Calculated properties

Al2ScInO6 (#8) by r2SCAN → calculated smallest valence-to-conduction band gap at the same k-point 3.412 eV
Al2YLaO6 (#155), ε_biax = +2.4% in the (0001) plane by LAK → calculated smallest valence-to-conduction band gap at the same k-point 5.303 eV
Zr2TiHfO8 (#111), ε_[001] = +1.5%, uniaxial by GW (G0W0@PBE) → calculated smallest valence-to-conduction band gap at the same k-point 5.210 eV
GeSi5 (#44), sheared by +1.2% between the [100] and [001] axes by GFN1-xTB (tight binding) → calculated smallest valence-to-conduction band gap at the same k-point 0.781 eV